Computed values

## defect antifluorite Li$_6$CoO$_4$, Zn$_\text{Li}$ (site 2 of 2), 1 in 24
r²SCAN+rVV10 results
net spin magnetic moment per cell: 11 μB
highest spin moment of any atom: 2.474 μB

## MgSc2Zn in P4/mmm
GAM results
N(E) within ~0.4 eV of E$_F$: 0.925 states/eV per atom